{"compound": "PtNi", "space_group": "I4₁/amd, #141", "system": "(001) face, 5.7 Å slab", "method": "HSE", "DOS within ~0.2 eV of E_F [states/eV per atom]": 0.288, "spin polarization around the Fermi energy [%]": -41.16, "maximum local spin moment [μB]": 1.357}
{"compound": "Fe4Al3Si", "space_group": "P4/mmm", "system": "(110) surface, 4.0 Å film", "method": "HSE", "DOS within ~0.2 eV of E_F [states/eV per atom]": 0.234, "maximum local spin moment [μB]": 2.951}
{"compound": "PdSr₃Ba₂", "space_group": "Immm, #71", "system": "(100) face, 8.8 Å slab", "method": "HSE", "DOS within ~0.2 eV of E_F [states/eV per atom]": 0.720}
{"compound": "IrLa₂", "space_group": "P3̄m1, #164", "system": "(101̄0) face, 10.9 Å slab", "method": "r²SCAN+SOC", "DOS within ~0.2 eV of E_F [states/eV per atom]": 0.959}
{"compound": "Al₄Co₃", "space_group": "R3m, #160", "method": "HISS", "DOS within ~0.2 eV of E_F [states/eV per atom]": 0.255, "spin polarization around the Fermi energy [%]": -9.54, "maximum local spin moment [μB]": 1.865}
{"compound": "ScTe₄", "space_group": "P4/mcc, #124", "method": "r²SCAN+SOC", "DOS within ~0.2 eV of E_F [states/eV per atom]": 0.338}
{"compound": "InNi₃", "space_group": "P6₃/mmc, #194", "system": "(0001) face, 6.2 Å slab", "method": "optB88-vdW", "DOS within ~0.2 eV of E_F [states/eV per atom]": 1.333, "maximum local spin moment [μB]": 0.324}
{"compound": "Ir₅Ru₄V₄", "space_group": "I4/m, #87", "system": "(101) face, 10.5 Å slab", "method": "rev-vdW-DF2", "DOS within ~0.2 eV of E_F [states/eV per atom]": 1.016}
{"compound": "Al₂PdPt₈", "space_group": "C2/m, #12", "system": "(001) face, 17.8 Å slab", "method": "WC", "DOS within ~0.2 eV of E_F [states/eV per atom]": 0.812}
{"compound": "In₅Ti₂Zr", "space_group": "I4/mmm, #139", "system": "(100) face, 6.4 Å slab", "method": "LDA", "DOS within ~0.2 eV of E_F [states/eV per atom]": 1.089}
{"compound": "Nb3Se4", "space_group": "P63/m", "system": "(0001) surface, 8.6 Å film", "method": "HSE", "DOS within ~0.2 eV of E_F [states/eV per atom]": 0.403}
{"compound": "La₃GeS₂", "space_group": "Immm, #71", "method": "rMS-RPBEl", "DOS within ~0.2 eV of E_F [states/eV per atom]": 0.334}
{"compound": "Ni₇Ge₂Si", "space_group": "I4/mmm, #139", "method": "r²SCAN", "DOS within ~0.2 eV of E_F [states/eV per atom]": 0.438}
{"compound": "Al₂CuIrRu₂", "space_group": "P4/mmm, #123", "system": "(110) face, 8.4 Å slab", "method": "LDA", "DOS within ~0.2 eV of E_F [states/eV per atom]": 0.998}
{"compound": "SrBa", "space_group": "I4₁/amd, #141", "system": "(001) face, 9.6 Å slab", "method": "r²SCAN", "DOS within ~0.2 eV of E_F [states/eV per atom]": 1.448}
{"compound": "ScAg2Zn", "space_group": "P4mm", "system": "(110) surface, 9.4 Å film", "method": "LDA", "DOS within ~0.2 eV of E_F [states/eV per atom]": 0.716}